Simulation summary

compound  space group  theory  result
Au2ZnF8  C2/m  r2SCAN+rVV10  EFG Vzz (Zn) -4.44 ×10²¹ V/m²; asymmetry parameter of the electric field gradient at Zn 0.72; Zn quadrupolar coupling constant CQ (absolute value) 13.1 MHz; frequency of the uppermost Zn NQR line 3.63 MHz
Os2BaRb2O7  I4/mmm  r2SCAN  EFG Vzz (Rb) 3.22 ×10²¹ V/m²; asymmetry parameter of the electric field gradient at Rb 0.00; Rb quadrupolar coupling constant CQ (absolute value) 10.4 MHz; frequency of the uppermost Rb NQR line 5.20 MHz; EFG Vzz (Ba) 2.30 ×10²¹ V/m²; asymmetry parameter of the electric field gradient at Ba 0.00
ScGeF7  P2_1/m  r2SCAN  EFG Vzz (Sc) 3.02 ×10²¹ V/m²; asymmetry parameter of the electric field gradient at Sc 0.44; Sc quadrupolar coupling constant CQ (absolute value) 16.1 MHz; frequency of the uppermost Sc NQR line 3.37 MHz; EFG Vzz (Ge) -6.56 ×10²¹ V/m²; asymmetry parameter of the electric field gradient at Ge 0.00
Fr3P2Cl9  P-3m1  r2SCAN+rVV10  EFG Vzz (P) -3.59 ×10²¹ V/m²; asymmetry parameter of the electric field gradient at P 0.00
RuCoSrSi2  I-4m2  r2SCAN  EFG Vzz (Si) 3.67 ×10²¹ V/m²; asymmetry parameter of the electric field gradient at Si 0.58
Ru2Nb2Y  I4/mmm  r2SCAN  EFG Vzz (Ru) -8.32 ×10²¹ V/m²; asymmetry parameter of the electric field gradient at Ru 0.00; Ru quadrupolar coupling constant CQ (absolute value) 92.5 MHz; frequency of the uppermost Ru NQR line 27.7 MHz
VCuO3F  P-1  r2SCAN+U  EFG Vzz (Cu) -17.7 ×10²¹ V/m²; asymmetry parameter of the electric field gradient at Cu 0.19; Cu quadrupolar coupling constant CQ (absolute value) 94.1 MHz; frequency of the uppermost Cu NQR line 47.4 MHz; EFG Vzz (V) 4.50 ×10²¹ V/m²; asymmetry parameter of the electric field gradient at V 0.25
ZnMn4C2P  P-6m2  r2SCAN  EFG Vzz (P) -4.27 ×10²¹ V/m²; asymmetry parameter of the electric field gradient at P 0.00
Y4Nb2Zn3C3  C2/c  r2SCAN  EFG Vzz (Nb) 3.92 ×10²¹ V/m²; asymmetry parameter of the electric field gradient at Nb 0.67; Nb quadrupolar coupling constant CQ (absolute value) 30.3 MHz; frequency of the uppermost Nb NQR line 4.87 MHz
C13H14OS  P-1  r2SCAN+rVV10  EFG Vzz (O) 15.2 ×10²¹ V/m²; asymmetry parameter of the electric field gradient at O 0.06; O quadrupolar coupling constant CQ (absolute value) 9.42 MHz; frequency of the uppermost O NQR line 2.82 MHz; EFG Vzz (S) -20.1 ×10²¹ V/m²; asymmetry parameter of the electric field gradient at S 0.68
Fr2TiTe3O12  R-3m  r2SCAN  EFG Vzz (Te) -18.2 ×10²¹ V/m²; asymmetry parameter of the electric field gradient at Te 0.27
Fe2La2Ge2N  C2/m  r2SCAN  EFG Vzz (Ge) 8.11 ×10²¹ V/m²; asymmetry parameter of the electric field gradient at Ge 0.15; Ge quadrupolar coupling constant CQ (absolute value) 38.4 MHz; frequency of the uppermost Ge NQR line 6.40 MHz; EFG Vzz (N) -0.82 ×10²¹ V/m²; asymmetry parameter of the electric field gradient at N 0.27